Simulation summary

Within DFT-HSE06, Be on Ga's site next to Mn on Ga's site in wurtzite GaN [P63mc] (charge -1, spin 2, about Cs symmetry, nucleus: Ga with 4 N at 1.94 to 1.97 Å, 3.1 Å from the atom with the most spin, mean of 2 alike) (remark: the isotropic part lacks core polarization) is found to have an isotropic hyperfine parameter a(⁶⁹Ga) of 21.5 MHz and a ⁶⁹Ga anisotropic hyperfine parameter b (A∥ = a + 2b) of 1.01 MHz.